Task: estimate the hybrid DFT (HSE06) result for Cs$_3$Ge$_2$BO$_7$ (C2/c).
Answer: calculated bandgap 5.57 eV

Task: estimate the hybrid DFT (HSE06) result for KBSe$_4$ (C2/c).
Answer: calculated bandgap 2.12 eV

Q: What does hybrid DFT (HSE06) give for Mo$_6$FeNa$_9$O$_{24}$ (R-3)?
A: The calculated bandgap is 4.05 eV.

Q: What does hybrid DFT (HSE06) give for Er$_2$NdLi$_3$Se$_6$ (C2/m) (remark: 4f levels left out)?
A: The calculated bandgap is 2.32 eV.

Q: What does DFT (r2SCAN) give for K$_2$Na$_2$Sb$_2$F$_{10}$·3H$_2$O (Cmcm)?
A: The calculated bandgap is 5.23 eV.

Task: estimate the hybrid DFT (HSE06) result for CaSbF5 (C2/c).
Answer: calculated bandgap 5.83 eV

Q: What does hybrid DFT (HSE06) give for Sr$_2$GeSi$_2$ (C2/m)?
A: The calculated bandgap is 0.00 eV.

Q: What does hybrid DFT (HSE06) give for In$_2$MnSbSe$_6$ (C2/c)?
A: The calculated bandgap is 0.00 eV.

Task: estimate the hybrid DFT (HSE06) result for BiSnP (C2/m).
Answer: calculated bandgap 0.00 eV

Q: What does DFT (r2SCAN) give for Fe3Ge (Pm-3n)?
A: The calculated bandgap is 0.00 eV.

Task: estimate the hybrid DFT (HSE06) result for Ba$_2$P$_7$I (P2$_1$/m).
Answer: calculated bandgap 2.31 eV

Task: estimate the hybrid DFT (HSE06) result for RhFeTl$_2$O$_6$ (R3).
Answer: calculated bandgap 0.94 eV

Task: estimate the hybrid DFT (HSE06) result for AuUP$_2$O$_8$ (C2/m).
Answer: calculated bandgap 2.53 eV

Q: What does DFT (r2SCAN) give for In$_3$AuLa (I4mm)?
A: The calculated bandgap is 0.00 eV.

Q: What does hybrid DFT (HSE06) give for MnEuPO (Pmc2$_1$)?
A: The calculated bandgap is 0.25 eV.

Task: estimate the hybrid DFT (HSE06) result for LiFrPo (P4/nmm).
Answer: calculated bandgap 1.87 eV